{"formula": "4H-SiC", "case": "defect pair of O on the C site and Ti on the Si site, 4H polytype, charge -1, spin 1/2, on the hexagonal site of C and the quasi-cubic site of Si, about Cs symmetry, nucleus: Si with 4 C at 1.85 to 1.89 Å, 2.93 Å from the atom with the most spin, mean of 2 alike", "xc": "hybrid DFT (HSE06)", "site spin magnetisation (Voronoi-cell integration) [electrons]": 0.013, "integrated s spin density inside the atomic PAW sphere [electrons]": 0.002, "d-orbital spin population in the atom's PAW sphere [electrons]": 0.004}
{"formula": "gaseous Ti(SiH3)(CH3)Cp2", "xc": "ωB97X-D3(BJ)", "μ_tot [D]": 3.56}
{"formula": "clean AlN(10-10) surface", "case": "ordered monolayer of the thiol C2H6S (R-SH → RS* + H*, R = ethyl, H* on a surface anion)", "xc": "r²SCAN+rVV10 on rev-vdW-DF2 geometries", "remark": "not checked against measurements; a small difference, which magnifies errors", "reaction energy ΔEr per molecule inserted into the monolayer (from 2.59 to 3.24 molecules/nm², negative if downhill) [eV]": -3.4, "reaction energy ΔEr per molecule inserted into the monolayer (from 3.24 to 4.32 molecules/nm², negative if downhill) [eV]": -3.0}
{"formula": "aqueous conversion of [CoBr2(H2O)4] (octahedral, quartet) to [CoBr2(H2O)3] (trigonal bipyramidal, quartet)", "case": "any H2O consumed or released counted as liquid water", "xc": "PBE0-D3(BJ)/SMD//B3LYP-D4 with no outer waters", "remark": "not checked against measurements", "change in standard Gibbs free energy at 25 °C [kJ/mol]": -6.0}
{"formula": "reduced-density amorphous InGaZnO4 (ρ = 5.24 g cm⁻³)", "case": "H atom (of a hydroxyl; nearest O at 0.969 and 2.25 Å; its O has Ga at 1.88 Å (which has 4 O), In at 2.18 Å (6 O)) at interstitial H (charge +1; as a hydroxyl; nearest metals Ga at 2.4 Å, In at 2.6 Å, Zn at 2.7 Å, Ga at 2.9 Å and Zn at 3.4 Å)", "xc": "LAK on r²SCAN geometries", "remark": "such values missed their lab check, which had only other elements; a learned potential made the glass", "²H QCC (C_Q) [MHz]": 0.288, "ηQ": 0.06}
{"formula": "monoclinic HfO2", "sg": "P21/c", "case": "Sr on Hf's site next to interstitial Li, net spin 1 μB at charge 0 and 0 μB at charge -1, in a metastable form at charge -1", "xc": "HISS", "remark": "one charge is never the lowest (negative U)", "generalized coordinate change ΔQ, charge states 0/-1 [amu^½ Å]": 4.51, "max. atomic displacement, 0/-1 [angstrom]": 0.35}
{"formula": "hexagonal Mo1 P1", "sg": "#187", "case": "free-standing (11-20) nanofilm (thickness 1.13 nm), 7 layers of atoms, upper face decorated with ordered oxygen adatoms (5.6 nm⁻²), J ∥ [0001], T = 300 K", "xc": "PBEsol on rescaled r²SCAN geometries", "remark": "not checked against measurements; functionals differ widely on its moments", "conductance per unit width in the ballistic limit (Fermi energy shifted by -0.2 eV) [G₀/nm]": 7.67, "conductance per unit width in the ballistic limit (Fermi energy shifted by -0.1 eV) [G₀/nm]": 6.76, "conductance per unit width in the ballistic limit (Fermi energy shifted by +0.1 eV) [G₀/nm]": 7.82, "conductance per unit width in the ballistic limit (Fermi energy shifted by +0.2 eV) [G₀/nm]": 6.83}
{"formula": "clean Rh(111)", "case": "ordered monolayer of the phosphonic acid C12H24F3O3P (R-PO(OH)2 → RPO3H* + ½ H2, R = 12,12,12-trifluorododecyl)", "xc": "optB88-vdW on rev-vdW-DF2 geometries", "remark": "this kind of calculation missed its lab check", "most stable coverage by energy per molecule (among 3.22, 4.02 and 4.6) [molecules/nm²]": 4.02}
{"formula": "amorphous In-Ga oxide (In:Ga = 1:5)", "case": "O atom (bonded to 3 Ga; 3.47 Å from the defect) at interstitial H (charge +1; as a hydroxyl; nearest metals Ga at 2.4 Å, Ga at 2.5 Å, Ga at 2.6 Å, Ga at 2.8 Å and Ga at 3.1 Å)", "xc": "DFT (r2SCAN)", "remark": "not checked against measurements; a learned potential made the glass; includes a lasting rearrangement of the glass; without the cell's charged background, about 0.2 eV higher per unit of positive charge; with the core hole its sign may differ", "initial-state chemical shift of the O 1s binding energy from its mean in the defect-free film [eV]": -0.10, "initial-state O 1s core-level shift (CLS) from the same atom's binding energy in the pristine structure [eV]": -0.15}
{"formula": "Si(100)-(2×1) with the dangling bond of every dimer atom saturated by one Cl", "case": "F atom (in F5Ta; bonded to Ta, and to Si of the surface) of reacted TaF5 (turned into ClF5Ta (with Cl from the slab, on Si)), adsorbed at an areal density of 0.85/nm²", "xc": "r²SCAN ΔSCF on r²SCAN+rVV10 geometries", "remark": "not checked against measurements; other products may be lower", "F 1s CLS relative to gas-phase TaF5 (F bonded to Ta, averaged over 5 atoms) [eV]": -0.91, "ΔEIS(F 1s) relative to F bonded to Ta in gaseous TaF5, averaged over 5 such F atoms [eV]": 1.01, "final-state (screening) contribution to the F 1s binding-energy shift relative to F bonded to Ta in gaseous TaF5, averaged over 5 such atoms [eV]": -1.92}
{"formula": "non-crystalline In–Ga–Zn oxide with [In]:[Ga]:[Zn] = 1:1:2", "case": "O atom (bonded to 2 In and 1 Ga; 3.06 Å from the defect) at interstitial H (charge -1; as H on metal; nearest metals Zn at 1.7 Å, In at 2.0 Å, In at 2.8 Å, Zn at 3.1 Å and Ga at 3.4 Å)", "xc": "DFT (r2SCAN)", "remark": "such values missed their lab check; a learned potential made the glass; usually not the lowest form at this charge", "C_Q (e²qQ/h) of ¹⁷O [MHz]": 5.15, "ηQ": 0.73}
{"formula": "bixbyite In2O3", "sg": "Ia-3", "case": "Ge on In's site next to Zn on In's site, charge 0, on the In site with 6 O at 2.18 Å and the In site with 6 O at 2.13 to 2.23 Å", "xc": "DFT (r2SCAN)", "Bader effective charge of an individual O atom at a distance of 1.3 Å from the defect center [e]": -1.28, "Bader effective charge of an individual O atom at a distance of 1.4 Å from the defect center [e]": -1.29, "Bader effective charge of an individual O atom at a distance of 2.5 Å from the defect center [e]": -1.29, "avg. Bader charge (3 O sites, 2.7 Å from defect center) [e]": -1.28, "avg. Bader charge (2 In sites, 2.8 Å from defect center) [e]": 1.93, "Bader effective charge of an individual O atom at a distance of 3.0 Å from the defect center [e]": -1.28}
{"formula": "cubic Y2O3", "case": "defect pair of Hf on the Y site and Zr on the Y site, charge +1, spin 1/2, on the Y site with 6 O at a mean 2.28 Å and the Y site with 6 O at a mean 2.28 Å, about C1 symmetry, nucleus: Zr with 6 O at 2.11 to 2.26 Å, part of the defect and with the most spin", "xc": "DD-PBE0 on HSE06 geometries", "remark": "not checked against measurements", "⁹¹Zr nuclear quadrupole coupling constant (NQCC) [MHz]": -26.5}
{"formula": "non-crystalline In–Ga–Zn oxide with [In]:[Ga]:[Zn] = 1:4:1", "case": "O atom (bonded to 2 In, 1 Ga and 1 Zn; 2.81 Å from the defect) at an O vacancy holding one H (charge +1; as H on metal; the missing O was bonded to 2 Ga and 1 Zn; nearest metals Ga at 1.9 Å, Ga at 1.9 Å, Zn at 2.3 Å, Zn at 3.6 Å and Zn at 3.7 Å)", "xc": "LAK on r²SCAN geometries", "remark": "such values missed their lab check; a learned potential made the glass", "C_Q (e²qQ/h) of ¹⁷O [MHz]": 2.48}
{"formula": "Te1 Zn1", "case": "Sb on the Zn site, charge state +1", "xc": "DFT (PBEsol)", "remark": "from a small supercell, whose images affect the defect strongly", "nearest-neighbor Sb–Te distance (4 Te atoms) [angstrom]": 2.94, "Sb–Te stretching force constant for the 4 nearest Te neighbors [eV/Å²]": 3.8}
{"formula": "amorphous In-Zn oxide (In:Zn = 1:3)", "case": "O atom (bonded to 1 In and 4 Zn; to 1 In and 3 Zn without the defect; 3.64 Å from the defect) at an O vacancy holding one H (charge -1; as H on metal; the missing O was bonded to 2 In and 2 Zn; nearest metals Zn at 1.9 Å, In at 1.9 Å, Zn at 2.1 Å, In at 2.4 Å and Zn at 2.7 Å)", "xc": "DFT (r2SCAN)", "remark": "such values missed their lab check; a learned potential made the glass; it may ionize in a larger cell; metals trap two of the electrons, and in HSE06 such forms are almost never as stable as charge +1", "C_Q (e²qQ/h) of ¹⁷O [MHz]": 2.24, "ηQ": 0.77}
{"formula": "wurtzite Al0.75Y0.25N(0001) sandwiched between short-circuited Hf(0001) electrodes", "case": "8 cation planes thick, ordered alloy with zigzag chains of the rarer cation, hcp Hf strained to fit the film, single domain, at the interface that the polarization points toward", "xc": "r²SCAN+rVV10", "remark": "not checked against measurements; the electrode is strained by up to 5.0%; an interface reacted", "area-normalised count of contacts from film nitrogen to electrode hafnium [per nm²]": 10.7, "closest N(film)···Hf(electrode) contact [angstrom]": 2.02, "mean separation of film N and electrode Hf atoms in contact across the interface [angstrom]": 2.16, "area-normalised count of contacts from film aluminum to electrode hafnium [per nm²]": 24.2, "closest Al(film)···Hf(electrode) contact [angstrom]": 3.00, "mean separation of film Al and electrode Hf atoms in contact across the interface [angstrom]": 3.07}
{"formula": "CH3CHCHC adsorbed on Si/Ti-terminated C54-TiSi2(131) (axes a < b < c)", "xc": "r²SCAN+rVV10//rev-vdW-DF2", "remark": "the same calculation in rev-vdW-DF2 missed its lab check", "E_f (vs. CH4(g), H2(g)) [eV]": 3.37}
{"formula": "non-crystalline In–Ga–Zn oxide with [In]:[Ga]:[Zn] = 3:2:1", "case": "In atom (bonded to 5 O; 3.25 Å from the defect) at interstitial H (charge -1; as H on metal; nearest metals Zn at 1.7 Å, Zn at 1.8 Å, Ga at 3.1 Å, Zn at 3.1 Å and Ga at 3.2 Å)", "xc": "DFT (r2SCAN)", "remark": "not checked against measurements; a learned potential made the glass; usually not the lowest form at this charge; without the cell's charged background, about 0.2 eV higher per unit of positive charge; with the core hole its sign may differ", "initial-state chemical shift of the In 1s binding energy from its mean in the defect-free film [eV]": 0.26, "initial-state In 1s core-level shift (CLS) from the same atom's binding energy in the pristine structure [eV]": -0.09}
{"formula": "WN", "sg": "Pm-3m", "case": "Fe on W's site", "xc": "RPBE on r²SCAN geometries", "remark": "not checked against measurements", "defect formation energy of dissolved Fe, chemical potentials fixed by bulk Fe and bulk W [eV]": 1.62}
{"formula": "luzonite-type Ga0.75Al0.25As", "case": "Cd on the Al site, atomically ordered alloy", "xc": "r²SCAN with HSE06 band edges", "remark": "may be too deep; only probably shallow; this method missed its lab check", "(0/1−) defect level above the top of the valence band [eV]": 0.14, "(0/1−) defect level below the bottom of the conduction band [eV]": 1.53}
{"formula": "amorphous In-Ga oxide (In:Ga = 2:1)", "case": "O atom (bonded to 1 In and 2 Ga at 1.82 to 2.14 Å), defect-free, quenched sample 5", "xc": "DFT (r2SCAN)", "remark": "such values missed their lab check; a learned potential made the glass; the sign means little, as η is near 1", "C_Q (e²qQ/h) of ¹⁷O [MHz]": 4.21, "ηQ": 0.91}
{"formula": "the aqueous cleavage of the Si-N bond of Si(OH)3-NHSiH3 (a cluster model of silicon nitride) by HF", "case": "4 further explicit waters, etchant at 1 mol/L, associative path", "xc": "PBE0-D3(BJ)/SMD//B3LYP-D4", "remark": "this method missed its lab check; the change with temperature is unreliable; ωB97M-V's Si-N barriers are far below those from measured etch rates", "log10 of the pseudo-first-order Eyring rate constant per bond in s⁻¹ at 80 °C and 1 mol/L etchant": 3.0}
{"formula": "Sb_4 cluster on uncovered β-Si3N4(0001)", "case": "lowest-energy flat-lying configuration", "xc": "r²SCAN+rVV10", "remark": "the surface is metastable, as it has a lower form; the flat form isn't level", "closest Sb···Sb contact within the cluster [angstrom]": 2.75, "distance to the nearest surface N atom [angstrom]": 2.10, "cluster charge by Bader (QTAIM) partitioning [e]": 1.53, "net Hirshfeld spin moment of the cluster [μB]": 0.0, "cluster–support adhesion energy, E_adh (gas-phase cluster fixed in the adsorbed geometry as reference, positive for binding) [eV]": 8.51}